Compound  Case  Functional  u<sub>avg</sub> (wurtzite internal parameter)
wurtzite AlN co-doped with Be (12.5% of cation sites) and Zr (12.5% of cation sites)  stress-free, one quasi-random Al36Be6Zr6N48 cell  r2SCAN+rVV10  0.3907